| Compound | Symmetry | Case | Theory | Remark | Result |
|---|---|---|---|---|---|
| HfTiS2Se2 | P-3m1 | +1% biaxial strain in the (0001) plane, other dimensions held | r2SCAN+D3(BJ) | - | energy relative to the unstrained cell 1.840 meV/atom; mean in-plane stress, positive in tension 1.542 GPa; density of states within about 0.2 eV of the Fermi level 0.206 states/eV per atom |
| RbCo3O6 | C2/m | +1% biaxial strain in the (010) plane | hybrid DFT (HSE06) | doubtful: the run may have ended in a false, metastable or unconverged electronic or spin state | largest spin moment on one atom 1.042 μB |